First-principles data

formula	space group	method	interband contribution to ε_2 at 3 eV	interband contribution to ε_2 at 5 eV
LaAg₁₂	I4/mmm	r2SCAN	3.4	4.4